Crystal; Symmetry; System; Functional; Remark; Result
bare Cu(110) following iodine adsorption, 1.4 × 10¹⁴ cm⁻² I added; -; 0.72 nm² supercell; RPBE//r²SCAN+rVV10; r2SCAN+rVV10 missed its lab check on level shifts; "work function 4.24 eV; modification-induced work function change, ΔΦ -0.06 eV"
CH3/W(110); -; supercell area of 1.14 nm²; rev-vdW-DF2; "at best metastable in rev-vdW-DF2; a forced packing, past saturation"; "electron work function at a surface coverage of 14.1 nm⁻² 4.01 eV; mean net charge per adsorbate from Bader analysis, coverage 14.1 per nm² -0.46 e"
cyclopentadienyl overlayer on CoSi2(111) (Si-terminated); -; supercell area of 1.12 nm²; rev-vdW-DF2; "lies above a mixture of thinner and denser layers in rev-vdW-DF2; the thin slab's top layer has slid"; "electron work function at a surface coverage of 4.5 nm⁻² 3.94 eV; mean net charge per adsorbate from Bader analysis, coverage 4.5 per nm² -1.07 e"
Re(0001) substrate with a pseudomorphic Ir coating; -; 2-layer film; r²SCAN+rVV10; -; "work function 5.78 eV; d_min(first layer–Re_sub) 2.66 Å; Bader charge per atom in the first layer -0.17 e; surface-layer spin moment per atom, magnitude, from Hirshfeld analysis 0.32 Bohr magnetons; εd − EF (top layer) -2.10 eV"
Au(110) substrate with a pseudomorphic Ni coating; -; 3-layer film; r²SCAN+rVV10; two layers have merged into one denser, buckled layer; "work function 4.80 eV; d_min(first layer–Au_sub) 2.56 Å; Bader charge per atom in the first layer 0.18 e; surface-layer spin moment per atom, magnitude, from Hirshfeld analysis 0.93 Bohr magnetons; εd − EF (top layer) -1.64 eV"
molybdenum (111) substrate carrying an adsorbed layer of atomic nitrogen; -; supercell area of 1.2 nm²; rev-vdW-DF2; the surface itself rearranges; "electron work function at a surface coverage of 8.3 nm⁻² 4.60 eV; mean net charge per adsorbate from Bader analysis, coverage 8.3 per nm² -1.27 e; electron work function at a surface coverage of 11.6 nm⁻² 4.76 eV; mean net charge per adsorbate from Bader analysis, coverage 11.6 per nm² -1.25 e; electron work function at a surface coverage of 14.1 nm⁻² 5.09 eV; mean net charge per adsorbate from Bader analysis, coverage 14.1 per nm² -1.23 e"
coherently strained Ru film on bare ZrN(100); -; 2-layer film; r²SCAN+rVV10; a stack has a lower form in a 2×2 cell; "work function 4.58 eV; d_min(first layer–N_sub) 2.09 Å; Bader charge per atom in the first layer -0.15 e; surface-layer spin moment per atom, magnitude, from Hirshfeld analysis 1.50 Bohr magnetons; εd − EF (top layer) -1.38 eV"
Ir(211) bearing an EtCp adlayer; -; supercell area of 1.82 nm²; rev-vdW-DF2; -; "electron work function at a surface coverage of 2.2 nm⁻² 3.84 eV; mean net charge per adsorbate from Bader analysis, coverage 2.2 per nm² -0.18 e; electron work function at a surface coverage of 2.7 nm⁻² 3.68 eV; mean net charge per adsorbate from Bader analysis, coverage 2.7 per nm² -0.23 e; electron work function at a surface coverage of 3.3 nm⁻² 3.66 eV; mean net charge per adsorbate from Bader analysis, coverage 3.3 per nm² -0.24 e"
columbium; Im-3m; substrate-free layer, 2.97 nm thick, parallel to the (111) plane, 31 ML thick; PBEsol on rescaled r²SCAN geometries; this method missed its lab check on elements' work functions; work function 3.92 eV
Ti-covered Al3Ti(110) surface with Al termination (atomic Ti adlayer); -; supercell area of 1.4 nm²; rev-vdW-DF2; "the surface itself rearranges; the program warned about an electronic state"; "electron work function at a surface coverage of 17.1 nm⁻² 3.65 eV; electron work function at a surface coverage of 17.9 nm⁻² 3.64 eV; mean net charge per adsorbate from Bader analysis, coverage 17.9 per nm² 0.17 e"
one Co atom on free-standing graphene with a single C vacancy, at 4% biaxial tension; -; where it lands, in a periodic sheet of 71 atoms; r²SCAN+rVV10; -; work function of the atom-bearing side 4.43 eV
bare Al(110) following hydrogen adsorption, 26.7 × 10¹⁴ cm⁻² H added; -; 0.90 nm² supercell; rev-vdW-DF2//r²SCAN+rVV10; "a rebuilt layer, which a real surface needn't reach; r2SCAN+rVV10 missed its lab check on level shifts"; "work function 3.56 eV; modification-induced work function change, ΔΦ -0.69 eV"
RuAl(110) + 8.0 N/nm² (adsorbed on the bare surface); -; 1.00 nm² supercell; rev-vdW-DF2//r²SCAN+rVV10; "r2SCAN+rVV10 missed its lab check on level shifts; r2SCAN+rVV10's magnetism here may be an artefact; this coverage is unstable against its neighbours, or a lower structure was missed"; "work function 5.68 eV; modification-induced work function change, ΔΦ 0.75 eV"
Al3Sc; Pm-3m; free-standing 0.47 nm diameter [110] nanowire, 6 atoms per repeat, as Al4Sc2; RPBE on rescaled r²SCAN geometries; this method missed its lab check on elements' work functions; work function 3.61 eV
titanium monoaluminide; P4/mmm; free-standing wire, 0.85 nm across and running along [100],, indices of the four-atom cell, 14 atoms per repeat, as Al7Ti7; DFT (r2SCAN); "this method missed its lab check on elements' work functions; magnetic here, unlike the bulk, perhaps spuriously"; work function 3.67 eV
adlayer of WCp on Si-terminated tetragonal WSi2(112); -; supercell area of 1.66 nm²; rev-vdW-DF2; -; "electron work function at a surface coverage of 2.4 nm⁻² 3.54 eV; mean net charge per adsorbate from Bader analysis, coverage 2.4 per nm² 0.13 e; electron work function at a surface coverage of 3.0 nm⁻² 3.54 eV; mean net charge per adsorbate from Bader analysis, coverage 3.0 per nm² 0.10 e; electron work function at a surface coverage of 3.6 nm⁻² 3.50 eV; mean net charge per adsorbate from Bader analysis, coverage 3.6 per nm² 0.09 e"
tungsten monocarbide; P-6m2; substrate-free layer, 2.41 nm thick, parallel to the (0001) plane, 17 atomic planes thick, tungsten outermost on each side; PBEsol on rescaled r²SCAN geometries; this method missed its lab check on elements' work functions; work function 5.03 eV
Pd adatom on a free-standing graphene monolayer with one missing C atom; -; adsorption geometry, 71-atom sheet under periodic boundary conditions; r²SCAN+rVV10; -; work function of the atom-bearing side 3.84 eV
Pt; Fm-3m; free-standing 2.94 nm thick (111) film, 13 atomic layers; DFT (PBEsol); this method missed its lab check on elements' work functions; work function 5.87 eV
TiN; Fm-3m; free-standing 0.96 nm diameter [100] nanowire, 32 atoms per repeat, as Ti16N16; PBEsol on rescaled r²SCAN geometries; this method missed its lab check on elements' work functions; work function 2.88 eV
an adlayer of PhEt on Ru(10-11); -; 1.59 nm² cell, PhEt: ethylbenzene; rev-vdW-DF2; -; "electron work function at a surface coverage of 0.6 nm⁻² 4.45 eV; mean net charge per adsorbate from Bader analysis, coverage 0.6 per nm² -0.49 e; electron work function at a surface coverage of 1.3 nm⁻² 3.95 eV; mean net charge per adsorbate from Bader analysis, coverage 1.3 per nm² -0.49 e; electron work function at a surface coverage of 1.9 nm⁻² 3.63 eV; mean net charge per adsorbate from Bader analysis, coverage 1.9 per nm² -0.55 e"
adlayer of Cp on Ru/Si-terminated CsCl-type RuSi(110); -; supercell area of 0.97 nm²; rev-vdW-DF2; -; "electron work function at a surface coverage of 4.1 nm⁻² 4.32 eV; mean net charge per adsorbate from Bader analysis, coverage 4.1 per nm² -0.30 e"
pseudomorphic Re on Fe(100); -; 3 monolayers; r²SCAN+rVV10; -; "work function 4.72 eV; d_min(first layer–Fe_sub) 2.53 Å; Bader charge per atom in the first layer -0.14 e; surface-layer spin moment per atom, magnitude, from Hirshfeld analysis 0.01 Bohr magnetons; εd − EF (top layer) -0.73 eV"
Ni-covered NiSi2(111) surface with Si termination (atomic Ni adlayer); -; supercell area of 1.15 nm²; rev-vdW-DF2; lies above a mixture of thinner and denser layers in rev-vdW-DF2; "electron work function at a surface coverage of 5.2 nm⁻² 4.65 eV; mean net charge per adsorbate from Bader analysis, coverage 5.2 per nm² -0.41 e"